DFT results

Q: What does DFT-r2SCAN give for full-Heusler NbFe2Al (Fm-3m, #225) (-2% biaxial strain in the (110) plane)?
A: The computed band gap is 0.33 eV.